Simulation summary

We ran r²SCAN on N8 O4 Rb1 Zr10 in P2₁/m, #11 and found that its bulk modulus is 132 GPa.